Computed values

Compound  Symmetry  Theory  Result
Fe2CrSe4  #8  r²SCAN  electron density of states mass 5.7 m_e; effective density of conduction states at 300 K 3.4e+20 per cm³; distance to the next conduction band of its spin 0.09 eV; hole mass 1.1 m_e; hole density of states mass 1.7 m_e; effective density of valence states at 300 K 5.3e+19 per cm³
RbCmTe4  #125  r2SCAN+rVV10  electron density of states mass 1.6 m_e; effective density of conduction states at 300 K 5.2e+19 per cm³; distance to the next conduction band of its spin 0.00 eV; hole mass 0.55 m_e; hole density of states mass 1.2 m_e; effective density of valence states at 300 K 3.3e+19 per cm³
MnBPO4(OH)2  #152  r2SCAN+U  electron density of states mass 0.35 m_e; effective density of conduction states at 300 K 5.3e+18 per cm³; distance to the next conduction band of its spin 0.50 eV; distance to the conduction bottom of the other spin 0.10 eV; hole mass 39 m_e; hole density of states mass 11 m_e
Y6IrO12  #148  r²SCAN  electron density of states mass 14 m_e; effective density of conduction states at 300 K 1.3e+21 per cm³; distance to the next conduction band of its spin 0.01 eV; hole mass 5.1 m_e; hole density of states mass 4.7 m_e; effective density of valence states at 300 K 2.6e+20 per cm³
Li4NBr  R-3m  r²SCAN  electron density of states mass 0.90 m_e; effective density of conduction states at 300 K 2.1e+19 per cm³; distance to the next conduction band 2.46 eV; hole mass 1.5 m_e; hole density of states mass 4.3 m_e; effective density of valence states at 300 K 2.3e+20 per cm³
HgCo2S4  #227  r²SCAN  electron density of states mass 1.8 m_e; effective density of conduction states at 300 K 6.2e+19 per cm³; distance to the next conduction band 0.00 eV; hole mass 3.2 m_e; hole density of states mass 7.6 m_e; effective density of valence states at 300 K 5.3e+20 per cm³
PbCl2-type thorium dioxide  -  r²SCAN  electron density of states mass 1.8 m_e; effective density of conduction states at 300 K 6.2e+19 per cm³; distance to the next conduction band 0.40 eV; hole mass 1.8 m_e; hole density of states mass 2.2 m_e; effective density of valence states at 300 K 8e+19 per cm³
YMn2O5  Pbam  r2SCAN+U  electron density of states mass 4.9 m_e; effective density of conduction states at 300 K 2.8e+20 per cm³; distance to the next conduction band of its spin 0.00 eV; hole mass 6.4 m_e; hole density of states mass 6.8 m_e; effective density of valence states at 300 K 4.4e+20 per cm³
Na3Cr3TiO8  #166  r2SCAN+U  electron density of states mass 6.7 m_e; effective density of conduction states at 300 K 4.3e+20 per cm³; distance to the next conduction band of its spin 0.00 eV; hole mass 4.8 m_e; hole density of states mass 5.9 m_e; effective density of valence states at 300 K 3.6e+20 per cm³
BaFeTeO6  #149  r2SCAN+U  electron density of states mass 1.6 m_e; effective density of conduction states at 300 K 5.1e+19 per cm³; distance to the next conduction band of its spin 3.85 eV; distance to the conduction bottom of the other spin 1.29 eV; hole mass 5.1 m_e; hole density of states mass 3.6 m_e
C4H5O3F3  #5  r2SCAN+rVV10  electron density of states mass 15 m_e; effective density of conduction states at 300 K 1.5e+21 per cm³; distance to the next conduction band 0.11 eV; hole mass 11 m_e; hole density of states mass 13 m_e; effective density of valence states at 300 K 1.2e+21 per cm³
CaRe2O8 (calcium perrhenate)  #164  r2SCAN+rVV10  electron density of states mass 3.2 m_e; effective density of conduction states at 300 K 1.5e+20 per cm³; distance to the next conduction band 0.00 eV; hole mass 4.9 m_e; hole density of states mass 13 m_e; effective density of valence states at 300 K 1.2e+21 per cm³
NpPtSb  #216  r²SCAN  electron density of states mass 0.055 m_e; effective density of conduction states at 300 K 3.2e+17 per cm³; distance to the next conduction band of its spin 0.24 eV; hole mass 0.37 m_e; hole density of states mass 0.81 m_e; effective density of valence states at 300 K 1.8e+19 per cm³
Rb2ZnSeS  #11  r2SCAN+rVV10  electron density of states mass 0.31 m_e; effective density of conduction states at 300 K 4.2e+18 per cm³; distance to the next conduction band 0.79 eV; hole mass 1.2 m_e; hole density of states mass 3.6 m_e; effective density of valence states at 300 K 1.7e+20 per cm³
Ge3Te2Se  #156  r2SCAN+rVV10  electron density of states mass 0.85 m_e; effective density of conduction states at 300 K 2e+19 per cm³; distance to the next conduction band 0.22 eV; hole mass 0.30 m_e; hole density of states mass 1.2 m_e; effective density of valence states at 300 K 3.2e+19 per cm³
LaCuTeSe  #14  r2SCAN+rVV10  electron density of states mass 0.51 m_e; effective density of conduction states at 300 K 9.1e+18 per cm³; distance to the next conduction band 0.83 eV; hole mass 0.47 m_e; hole density of states mass 0.55 m_e; effective density of valence states at 300 K 1e+19 per cm³